formula & space group & case & functional & theoretical lowest direct band-gap energy E_dir [eV] & experimental value \\
\hline
t-HfO₂ & - & (100) slab, film 8.9 angstroms in thickness & PBE0@PBE & 5.636 & bulk HfO2 (phase not stated): smallest direct gap 5.9 eV \\
GeSiO4 & P-421m & (001) surface, 11.1 Å film & HSE06@PBE & 2.784 & - \\
ordered InTe₀.₅Se₀.₅ & Cm, monoclinic & two-dimensional structure, 1L & HSE06@PBE & 2.157 & - \\
W₃S₅Te & Cm, monoclinic & two-dimensional structure, thickness of 2 layers & LDA & 1.135 & - \\
ordered Sn₀.₅Si₀.₅O₂ & C222₁, orthorhombic & (110) slab, film 5.1 angstroms in thickness & HSE06@PBE & 4.736 & - \\
cubic SbNa3 & Fm-3m & - & HSE06@PBE & 1.105 & SbNa3 (hexagonal, Na3As type, P63/mmc): band gap 1.1 eV (n-type) \\
GaP & R3̄m, rhombohedral & - & LDA & 1.053 & GaP (F-43m): smallest direct gap 2.74 eV (gap at the Γ point) \\
MgSiO3 & C2/m & (100) surface, 6.3 Å film & HSE06@PBE & 6.720 & bulk MgSiO3 (enstatite, Pbca): band gap 8.8 eV (300 K, normal-incidence specular reflectance) \\
BiSbTe₃ & R3m, rhombohedral & two-dimensional structure, 1L & r2SCAN & 1.191 & - \\
BaSrTiHfO₆ & I4̄, tetragonal & - & PBEsol & 2.558 & - \\
CaCdF₄ & Pmmn, orthorhombic & (100) slab, film 3.9 angstroms in thickness & PBE0@PBE & 6.962 & - \\
GeSi₅ & Imm2, orthorhombic & (100) slab, H-capped slab of thickness 3.9 Å & HSE06 & 2.919 & - \\